Calculated properties

Formula  Space group  Theory  Debye temperature (elastic) [K]
NiAu2Sn4  C2/m  PBEsol  212.3